First-principles data

## diffusive transport of oxygen along the Σ3[1-10](111) symmetric tilt GB in tungsten (bcc)
r2SCAN results
remark: this method missed its lab check
E_segr vs the solute in its ground-state site in bulk W (<0 = bound): -3.78 eV